formula & symmetry & system & theory & remark & result \\
\hline
TiPt2S2Se4 & Cm & +1.5% shear strain between [100] and [010] & r2SCAN+D3(BJ) & - & energy relative to the unstrained cell 0.678 meV/atom; shear stress 0.697 GPa \\
ZnCd7SeTe7 & R3m, #160 & +1% biaxial strain in the (0001) plane & Stillinger-Weber (force field) & - & energy relative to the unstrained cell 1.753 meV/atom; mean in-plane stress, positive in tension 0.856 GPa \\
Sn4S3Te & Amm2, #38 & +1.6% biaxial strain in the (100) plane & mBEEF & - & energy relative to the unstrained cell 2.339 meV/atom; mean in-plane stress, positive in tension 0.858 GPa \\
Ga3Al5N7P & P3m1 & +2.25% shear strain between [1-100] and [0001] & SevenNet-0 (machine-learned potential) & - & energy relative to the unstrained cell 1.159 meV/atom; shear stress 1.374 GPa \\
Pb4SnS2Te3 & I4mm, #107 & +1.6% biaxial strain in the (001) plane, other dimensions held & r2SCAN & - & energy relative to the unstrained cell 5.773 meV/atom; mean in-plane stress, positive in tension 1.772 GPa \\
Zn2In2As2SeS & Pm & +1.12% shear strain between [100] and [010] & PET-OMat-S (machine-learned potential) & - & energy relative to the unstrained cell 0.178 meV/atom; shear stress 0.183 GPa \\
SnLa & Cmcm, #63 & +3% shear strain between [100] and [010] & SevenNet-0 (machine-learned potential) & - & energy relative to the unstrained cell 0.855 meV/atom; shear stress 0.284 GPa \\
CoV & Pm-3m, #221 & -1.5% uniaxial strain along [111] & MEAM (force field) & - & energy relative to the unstrained cell 1.785 meV/atom; uniaxial stress, positive in tension -3.367 GPa \\
rocksalt NaF & - & +1.6% biaxial strain in the (001) plane & SevenNet-l3i5 (machine-learned potential) & - & energy relative to the unstrained cell 1.831 meV/atom; mean in-plane stress, positive in tension 1.357 GPa \\
HfSi5N8 & I-4 & +3% biaxial strain in the (001) plane & r2SCAN & - & energy relative to the unstrained cell 18.20 meV/atom; mean in-plane stress, positive in tension 9.611 GPa \\
chalcopyrite SnCdAs2 & I-42d, #122 & +1.5% biaxial strain in the (001) plane & HSE06 & - & energy relative to the unstrained cell 2.883 meV/atom; mean in-plane stress, positive in tension 1.091 GPa \\
Ga3In5As5Sb3 & R3m, #160 & +1.2% biaxial strain in the (0001) plane & PBEsol & - & energy relative to the unstrained cell 2.505 meV/atom; mean in-plane stress, positive in tension 1.210 GPa \\
Ni2PdPt2Fe5 & P4/mmm, #123 & +2.4% biaxial strain in the (100) plane & MACE-MPA-0 (machine-learned potential) & - & energy relative to the unstrained cell 17.40 meV/atom; mean in-plane stress, positive in tension 8.639 GPa \\
Pt5Fe & C2/m, #12 & +2% biaxial strain in the (100) plane & MEAM (force field) & - & energy relative to the unstrained cell 7.756 meV/atom; mean in-plane stress, positive in tension 4.048 GPa \\
L12 PtFe3 & Pm-3m, #221 & +1% biaxial strain in the (111) plane, other dimensions held & EAM (force field) & - & energy relative to the unstrained cell 2.695 meV/atom; mean in-plane stress, positive in tension 3.529 GPa \\
Pt2Ge2TeSe & P21, #4 & +1% uniaxial strain along [010] & PBEsol & - & energy relative to the unstrained cell 1.223 meV/atom; uniaxial stress, positive in tension 2.144 GPa \\
tetradymite-type Bi2Te2Se & R-3m, #166 & +1.5% uniaxial strain along [1-100], other dimensions held & r2SCAN+D3(BJ) & - & energy relative to the unstrained cell 1.718 meV/atom; uniaxial stress, positive in tension 1.101 GPa \\
NiPt4Fe5 & Pmmm, #47 & +3.6% biaxial strain in the (001) plane, other dimensions held & MACE-MPA-0 (machine-learned potential) & - & energy relative to the unstrained cell 45.38 meV/atom; mean in-plane stress, positive in tension 14.03 GPa \\
SrB2PbO6 & R-3, #148 & -1.5% biaxial strain in the (0001) plane & PBEsol & - & energy relative to the unstrained cell 3.469 meV/atom; mean in-plane stress, positive in tension -2.788 GPa \\
HgZn2Co3Zr3 & Amm2, #38 & -1.5% biaxial strain in the (001) plane & r2SCAN & doubtful & energy relative to the unstrained cell 4.273 meV/atom; mean in-plane stress, positive in tension -2.888 GPa \\
TaScO4 & Cmmm, #65 & -2% uniaxial strain along [010] & PBEsol & - & energy relative to the unstrained cell 4.789 meV/atom; uniaxial stress, positive in tension -6.282 GPa \\
GaZn2LiS4 & I-42m, #121 & -2.4% biaxial strain in the (100) plane, other dimensions held & PBEsol & - & energy relative to the unstrained cell 11.39 meV/atom; mean in-plane stress, positive in tension -3.684 GPa \\
cubic GaMn3 & Fm-3m, #225 & +2% biaxial strain in the (111) plane & r2SCAN & doubtful & energy relative to the unstrained cell 7.262 meV/atom; mean in-plane stress, positive in tension 4.421 GPa \\
Sr4Ir4Ga2SiGe & I4mm & +2.4% uniaxial strain along [100] & PET-OMAD-S (machine-learned potential) & - & energy relative to the unstrained cell 5.359 meV/atom; uniaxial stress, positive in tension 3.116 GPa \\
In5GaSb6 & C222 & +3% biaxial strain in the (010) plane, other dimensions held & rMS-RPBEl & - & energy relative to the unstrained cell 16.35 meV/atom; mean in-plane stress, positive in tension 2.349 GPa \\
Ag2ClI & P3m1 & +0.5% uniaxial strain along [11-20] & PET-OMAD-S (machine-learned potential) & - & energy relative to the unstrained cell 0.031 meV/atom; uniaxial stress, positive in tension 0.068 GPa \\
Cd2Pb4Te5Se & C2/m, #12 & -3% biaxial strain in the (001) plane, other dimensions held & SevenNet-l3i5 (machine-learned potential) & - & energy relative to the unstrained cell 17.14 meV/atom; mean in-plane stress, positive in tension -3.058 GPa \\
Al2Mg6Sr & P4/mmm, #123 & +1.5% biaxial strain in the (001) plane, other dimensions held & TM & - & energy relative to the unstrained cell 3.026 meV/atom; mean in-plane stress, positive in tension 1.335 GPa \\
Al3Ni & Pmmm, #47 & -1.6% biaxial strain in the (001) plane & EAM (force field) & - & energy relative to the unstrained cell 2.789 meV/atom; mean in-plane stress, positive in tension -1.951 GPa \\
TaNa3F8 & C2/c, #15 & +1% biaxial strain in the (100) plane & r2SCAN & - & energy relative to the unstrained cell 0.301 meV/atom; mean in-plane stress, positive in tension 0.799 GPa \\
Au2CuAgIn4Te8 & Amm2 & +1% biaxial strain in the (001) plane & PBEsol & - & energy relative to the unstrained cell 0.773 meV/atom; mean in-plane stress, positive in tension 0.411 GPa \\
Ag3LaGa2O6 & C2/m & -1% uniaxial strain along [100] & PBEsol & - & energy relative to the unstrained cell 0.605 meV/atom; uniaxial stress, positive in tension -1.401 GPa \\